First-principles data

Crystal, System, Theory, Remark, Barrier for a nearby hafnium atom to jump into the vacant site [eV]
a vacancy of Hf in amorphous Hf41Si11N48, mean over sites, r²SCAN, not checked against measurements; a learned potential made the glass; sites were chosen for an easy hop of the host's atom, 1.80